First-principles data

* Cu2Au3Pd2Si3 (P2/m, No. 10), -1.6% strain applied along the [010] axis: MACE-MPA-0 (machine-learned potential) volume 15.8 Å³ per atom
* Ta2HfC3 (I4/mmm, No. 139), +1.6% strain applied along the [100] axis: GGA-PBE volume 11.7 Å³ per atom
* cubic SrHfO3 (Pm-3m): PET-MAD-S 1.6+D3(BJ) (machine-learned potential) incompressibility 170 GPa
* cubic perovskite ZrSrO3: GW (G0W0@LDA) computed minimum direct band gap 5.461 eV
* scheelite-type MoSrO4, shear strain of +1.5% between the [001] and [110] directions: r2SCAN+rVV10 computed band gap 4.14 eV
* W3Al (P2/m, No. 10): SevenNet-0 (machine-learned potential) volume 15.8 Å³ per atom
* In7P5As2 (R3m), +2.4% uniaxial strain along [0001]: GFN1-xTB (tight binding) total energy per atom referenced to zero strain 3.740 meV per atom, uniaxial stress (tension positive) 1.886 GPa
* ordered Sn0.5Ge0.5Se (R-3m, No. 166), -2.4% biaxial strain parallel to (0001): LDA total energy per atom referenced to zero strain 8.775 meV per atom, ⟨σ_∥⟩ (tension positive) -2.527 GPa
* ordered Sn0.125Si0.375Ge0.5 (Amm2, No. 38), +1.2% biaxial strain parallel to (001): GFN1-xTB (tight binding) total energy per atom referenced to zero strain 2.122 meV per atom, ⟨σ_∥⟩ (tension positive) 1.148 GPa
* Mn2Zr2HfGe6 (Pmmn, No. 59): GGA-PBE volume 17.0 Å³ per atom
* InBiS2Te (Imm2, No. 44): PET-OMAD-S (machine-learned potential) volume 32.9 Å³ per atom
* Cu3AuMg2 (R-3m, No. 166), (0001) in-plane biaxial strain of +1.5%, no out-of-plane cell relaxation: SevenNet-l3i5 (machine-learned potential) total energy per atom referenced to zero strain 4.539 meV per atom, ⟨σ_∥⟩ (tension positive) 2.990 GPa
* Mo2TaN3 (P-6m2, No. 187): rSCAN computed band gap 0.00 eV
* ordered Hf0.5Zr0.5Se2, isolated sheet: r²SCAN computed minimum direct band gap 0.731 eV
* L12 Pd3Fe: GGA-PBEsol volume 14.1 Å³ per atom
* NbMoCN (R3m, No. 160), P = 6 GPa: GGA-PBE density of states N(E) averaged over approximately E_F ± 0.2 eV 0.383 states/eV per atom, mean magnitude of the group velocity on the Fermi surface 5.322 10⁵ m/s